DFT results

When the (103) surface of AgCd2InS4 (space group I-4) is calculated with r2SCAN+rVV10, the surface energy γ is 0.65 J/m2. When the (20-23) surface of Ta2Ni3Si (space group P63/mmc) is calculated with DFT-r2SCAN, the surface energy γ is 2.82 J/m2. We ran r2SCAN+rVV10 on the (10-17) face of NaScS2 (space group R-3m) and found that its surface energy γ is 0.69 J/m2. We ran r2SCAN+rVV10 on the (101) face of AgOCN (space group P21/m) and found that its surface energy γ is 0.39 J/m2. When the (0001) surface of GeSe (space group R-3m) is calculated with r2SCAN+D4, the surface energy γ is 0.12 J/m2. When the (112) face of ordered Ba0.5Ca0.5Al4 (space group P4/mmm) is calculated with DFT-r2SCAN, the surface energy γ is 0.75 J/m2. When the (210) face of pyrite PtP2 is calculated with DFT-r2SCAN (remark: may be polar), the surface energy γ is 1.96 J/m2. We ran DFT-r2SCAN on the (0001) surface of Li2YScSe2S2 (space group R-3m) and found that its surface energy γ is 0.38 J/m2. We ran r2SCAN+rVV10 on the (100) face of K4GeTe4 (space group P-43n) and found that its surface energy γ is 0.26 J/m2. When the (100) face of Ti5VC4 (space group C2/m) is calculated with DFT-r2SCAN, the surface energy γ is 1.76 J/m2. When the (011) face of MgAlNOF6 (space group Ima2) is calculated with r2SCAN+rVV10 (remark: may be polar), the surface energy γ is 0.65 J/m2. When the (11-20) face of HgGa2 (space group P-3m1) is calculated with r2SCAN+rVV10, the surface energy γ is 0.66 J/m2.